Calculated properties

α-Ga2O3, Cu_i center, in the q = +1 charge state
functional: hybrid DFT (HSE06)
Cu–O interatomic distance (6 closest O neighbours): 2.12 Å
Cu–Ga interatomic distance (2 closest Ga neighbours): 2.25 Å